Computed values

Compound & System & Theory & Remark & Thermochemical threshold Eth(0 K) [eV] \\
\hline
the gas-phase ion-pair formation e⁻ + AcOtBu → tBu⁺ + OAc⁻ + e⁻ & parent molecule: tert-butyl acetate & CCSD(T)//ωB97X-D3(BJ) & not checked against measurements & 7.39 \\
gas-phase dissociative electron attachment e⁻ + SbH2(OSiMe3) → SbH(OSiMe3) + H⁻ & - & B2GP-PLYP-D3(BJ)//ωB97X-D3(BJ) & not checked against measurements & 2.11 \\